Calculated properties

Compound  Symmetry  System  Method  Result
Al4 Co1 Ir2  #12  -  r2SCAN meta-GGA  D(E) averaged from about 0.2 eV below to about 0.2 eV above EF 0.504 states/eV per atom
Ca1 Ga2 La2 Ni4  #12  applied [001]–[010] shear of +1.5%  r2SCAN meta-GGA  calculated bandgap 0.00 eV
Au1 Cd3 Rh4  #123  -  PET-OMat-S (machine-learned potential)  C44 95.44 GPa; Poisson's ratio νH in the Hill approximation 0.379; aggregate compressional wave velocity VP 4.073 km/s; polycrystalline shear wave velocity 1.796 km/s; θD from the mean sound velocity 236.1 K
Hf3 Pd1 Sb2 Zr3  #189  +4.5% isotropic strain within the (0001) plane  WC  D(E) averaged from about 0.2 eV below to about 0.2 eV above EF 0.596 states/eV per atom
Co1 Pd2 Pt1  #119  -  EAM (force field)  G_VRH 69.24 GPa; polycrystalline Young's modulus (Hill) 190.1 GPa; C11 301.8 GPa; C12 222.1 GPa; C13 222.1 GPa; C33 308.4 GPa
ordered Ta0.25Nb0.75S2  #44  P = 3 GPa  r²SCAN+D3(BJ)  longest S–neighbour distance in the first coordination sphere 2.476 angstrom; (V − V0)/V0 -5.647 %
CrWN2  Pmm2  -  WC  D(E) averaged from about 0.2 eV below to about 0.2 eV above EF 0.632 states/eV per atom; ⟨vF⟩ 3.320 10⁵ m/s
Cu2 O2 Sr1  #141  -  r2SCAN meta-GGA  volume per atom 14.7 Å3/atom